Calculated properties

DD-PBE0 on HSE06 geometries run on monoclinic zirconia in No. 14, oxygen-site fluorine complexed with zirconium-site titanium, defect charge 0, S = 1/2, O position (3 × Zr, d_avg = 2.09 Å), ~C1 point symmetry finished: integrated spin density summed over all F sites = 0.01 electrons, integrated spin density summed over all O sites = 0.07 electrons, integrated spin density summed over all Ti sites = 0.90 electrons, integrated spin density summed over all Zr sites = 0.02 electrons